DFT results

r2SCAN+U+rVV10 shifted to the HSE06 gap run on Cs2MgVCl6 (cesium magnesium vanadium chloride) (P-3m1) finished: n_⊥c (λ = 589 nm) = 1.72, index of refraction for c-polarized light (589 nm) = 1.74
r2SCAN+rVV10 run on RbKAuSb (rubidium potassium gold antimonide) (Ama2) finished: m_h* along b = 1.6 mₑ, hole effective mass along the a axis = 1.8 mₑ, m_h* along c = 3.3 mₑ